Calculated properties

* atomic F on OH-terminated amorphous HfO2 (6.7 OH nm⁻²), surface coverage 0.84 /nm²: r²SCAN+rVV10 (remark: one small patch, and a learned potential made the glass) shortest interfacial F-Hf bond, adsorbate F to substrate Hf 1.97 Å